Computed values

| formula | symmetry | system | theory | DOS near E_F (about ±0.4 eV) [states/eV per atom] |
|---|---|---|---|---|
| monoclinic lanthanum silver oxide (La2Ag2O5) | C2/m, #12 | Hg dopant on an Ag site, 1 in 8 | r2SCAN+D3(BJ)-ATM+SOC | 0.174 |
| cubic intermetallic MnAl12 | Im-3, #204 | Co dopant on a Mn site, 1 in 4 | HISS | 0.219 |
| orthorhombic tungsten titanium molybdenum sulfide (W2TiMoS8) | Pmm2, #25 | - | r2SCAN+rVV10 | 0.257 |
| tetragonal intermetallic HfZr6In | P4/mmm, #123 | neutral interstitial Hf, 32-atom cell | SG4 | 1.149 |